{"compound": "Sb₃SeS₃", "space_group": "P1̄, triclinic", "method": "r2SCAN+D4", "volume [Å³/atom]": 28.1}
{"compound": "BaPt3P2", "space_group": "C2/m", "method": "r²SCAN", "formation energy [eV/atom]": -0.95}
{"compound": "ZrSn₂Te₄", "space_group": "Pbam, orthorhombic", "method": "r2SCAN+rVV10", "modulus of elasticity in shear [GPa]": 11, "Young's modulus (Y) [GPa]": 28}
{"compound": "Sr₈Fe₇WO₂₄", "space_group": "Pm3̄m, cubic", "system": "neutral O vacancy", "method": "r2SCAN+U", "ΔM_tot per vacancy [Bohr magnetons]": 2}
{"compound": "Tl₁₆La₁₆PdTi₁₅O₆₄", "space_group": "P4mm, tetragonal", "method": "r2SCAN+U+rVV10", "net magnetization [μ_B/atom]": 0.00}
{"compound": "KNa₃Pt₄As₄S₈", "space_group": "P1, triclinic", "method": "rev-vdW-DF2", "volume [Å³/atom]": 22.4}
{"compound": "Zr₃AlSi₅", "space_group": "Cmcm, orthorhombic", "system": "(331) surface", "method": "r²SCAN", "work function φ [eV]": 4.12}
{"compound": "K2Sc6Te9", "space_group": "P-62m", "method": "GGA-PBEsol", "ρ [g/cc]": 4.80, "E_hull (compound itself excluded from the hull) [meV per atom]": 17, "DOS at EF [per eV per atom]": 0.38}
{"compound": "LiZr2TaC2O2", "space_group": "R-3m", "method": "GGA-PBEsol", "ρ [g/cc]": 7.87, "E_hull (compound itself excluded from the hull) [meV per atom]": 7, "DOS at EF [per eV per atom]": 0.15}
{"compound": "Cu₃Ta₄O₁₂", "space_group": "C2/m, monoclinic", "method": "r2SCAN+U", "bulk modulus [GPa]": 93}
{"compound": "Mg2Ti3O8", "space_group": "P63mc", "method": "HSE06", "theoretical band gap [eV]": 4.40}
{"compound": "NaSr₄SnSe₃S", "space_group": "Pmmn, orthorhombic", "method": "r²SCAN", "volume [Å³/atom]": 30.3}
{"compound": "B2 YIr", "space_group": "Pm3̄m, cubic", "system": "(211) surface", "method": "r²SCAN", "surface energy per unit area [J m-2]": 1.68}
{"compound": "Zr6ReZn5", "space_group": "Cmmm", "method": "r²SCAN", "volume [Å³/atom]": 18.3}
{"compound": "LiRhAl₂", "space_group": "Cmcm, orthorhombic", "system": "(221) surface", "method": "r²SCAN", "surface energy per unit area [J m-2]": 1.33}
{"compound": "L12 TaCo₃", "method": "r²SCAN", "site magnetic moment (max.) [Bohr magnetons]": 0.84, "magnetic polarization J [T]": 0.45, "absolute DOS spin polarization at EF [%]": 92, "magnetic energy difference ΔE = E_other − EFM (lowest-energy other order) [meV per magnetic atom]": 25}